K3TcC4N4O2 (space group P-1) by r2SCAN+D3(BJ) -> theoretical largest energy gap near the Fermi level 2.576 eV, theoretical HOMO-LUMO gap 2.576 eV
CdS₆Te₂Zn₇ (space group Cm, monoclinic), antimony atom occupying a tellurium lattice site (next to 1 Cd and 3 Zn), sublattice concentration 1/4 by AM05 -> theoretical largest energy gap near the Fermi level 0.211 eV, theoretical HOMO-LUMO gap 0.000 eV
AuOSSb (space group P2₁, monoclinic) by RS-DDH -> theoretical largest energy gap near the Fermi level 2.394 eV, theoretical HOMO-LUMO gap 2.394 eV
In2Si2O7 (space group C2/m), Pd substituting for In, 1 in 6 by MGGAC -> theoretical largest energy gap near the Fermi level 1.226 eV, theoretical HOMO-LUMO gap 1.121 eV
rubidium scandium mercury fluoride RbScHgF₆ (space group P312, trigonal), oxygen atom occupying a fluorine lattice site, 5.56% O doping by HSE06 -> theoretical largest energy gap near the Fermi level 3.228 eV, theoretical HOMO-LUMO gap 3.228 eV, total spin moment per cell 1 Bohr magnetons, largest on-site spin moment 0.893 Bohr magnetons
bismuth copper oxide Bi₂CuO₄ (space group P4/ncc, tetragonal) by r2SCAN+rVV10 (remark: not the ground state) -> theoretical largest energy gap near the Fermi level 0.692 eV, theoretical HOMO-LUMO gap 0.692 eV [measured: band gap 1.8 eV (p-type)]
orthorhombic Se₂Si (space group Ibam, orthorhombic), molybdenum atom occupying a silicon lattice site, sublattice concentration 1/12 by rVV10 -> theoretical largest energy gap near the Fermi level 0.671 eV, theoretical HOMO-LUMO gap 0.434 eV [measured: undoped Se2Si (phase not stated): band gap 2.4 eV]
hafnium tin selenide Hf₂SnSe₆, neutral hafnium on the tin site in a sheet, 36 atoms per supercell by r²SCAN -> theoretical largest energy gap near the Fermi level 0.587 eV, theoretical HOMO-LUMO gap 0.587 eV
Cd4Zn4Se7Te (space group Pm), neutral Te-on-Cd antisite (site 2 of 4), 32-atom cell by HSE06 -> theoretical largest energy gap near the Fermi level 0.846 eV, theoretical HOMO-LUMO gap 0.846 eV
SrCa5Se6 (space group C2/m), Cl substituting for Se (site 1 of 2), 1 in 18 by HSE06 -> theoretical largest energy gap near the Fermi level 3.029 eV, theoretical HOMO-LUMO gap 0.000 eV
Nb2FePtSn2 (space group I-42d) by HISS -> theoretical largest energy gap near the Fermi level 1.331 eV, theoretical HOMO-LUMO gap 1.331 eV
S₃SeSi₂ (space group Cm, monoclinic), arsenic atom occupying a sulfur lattice site (site 2 of 3), sublattice concentration 1/24 by HSE06+D3 -> theoretical largest energy gap near the Fermi level 1.749 eV, theoretical HOMO-LUMO gap 1.749 eV, total spin moment per cell 1 Bohr magnetons, largest on-site spin moment 0.374 Bohr magnetons
Ca2SnO4 (space group Pbam) by evGW0@r2SCAN -> theoretical largest energy gap near the Fermi level 4.955 eV, theoretical HOMO-LUMO gap 4.955 eV [measured: band gap 5.05 eV]
Sr2PtH4 (space group I4/mmm) by r²SCAN -> theoretical largest energy gap near the Fermi level 1.299 eV, theoretical HOMO-LUMO gap 1.299 eV
calcium tin sulfide CaSn₂S₅ (space group Pmmn, orthorhombic), neutral vacant sulfur site (4-fold site), 32 atoms per supercell by RS-DDH -> theoretical largest energy gap near the Fermi level 2.251 eV, theoretical HOMO-LUMO gap 2.251 eV
LiMnO₅P (space group P-1, triclinic), neutral manganese on the lithium site, 32 atoms per supercell by HSE06 -> theoretical largest energy gap near the Fermi level 2.311 eV, theoretical HOMO-LUMO gap 2.311 eV, total spin moment per cell 4 Bohr magnetons, largest on-site spin moment 4.241 Bohr magnetons